Calculated properties

antiparallel bilayer of GaSe-type AlS on HfS2 midway between AbC AccA and AbC BaaB stacking, atomic planes listed from the bottom, A/B/C for anions, layers strained to share one in-plane unit cell by optB86b-vdW (remark: not checked against measurements) -> energy relative to AbC AccA stacking 17.84 meV per unit cell, interlayer spacing between the facing atomic planes 3.184 Å, electrostatic potential step (vacuum above minus below) 54.3 mV
bilayer of GaSe-type Ga2SSe (S-Ga-Ga-Se from the bottom) on PtSe2 in AbC BaaB stacking, atomic planes listed from the bottom, A/B/C for anions, layers strained to share one in-plane unit cell by r²SCAN+rVV10 (remark: not checked against measurements) -> energy relative to AbC AccA stacking -3.86 meV per unit cell, interlayer spacing between the facing atomic planes 3.131 Å, electrostatic potential step (vacuum above minus below) 281.8 mV, interlayer shear mode of rigid layers 15.1 cm-1, interlayer breathing mode of rigid layers 25.7 cm-1, electron transfer from the lower layer to the upper -1.56 ×10¹² cm⁻²
bilayer of GaSe-type Ga2SeTe (Se-Ga-Ga-Te from the bottom) on ZrSe2 midway between AbC AccA and AbC BaaB stacking, atomic planes listed from the bottom, A/B/C for anions, layers strained to share one in-plane unit cell by r²SCAN+rVV10 (remark: not checked against measurements) -> energy relative to AbC AccA stacking 20.39 meV per unit cell, interlayer spacing between the facing atomic planes 3.311 Å, electrostatic potential step (vacuum above minus below) 378.0 mV